First-principles data

PBE run on CoCuFe4O8 in #216 (remark: doubtful: it includes the strain energy of another functional's geometry) finished: alloy formation enthalpy from the I41/amd parent compounds CuFe2O4 and CoFe2O4 = -5.226 meV atom⁻¹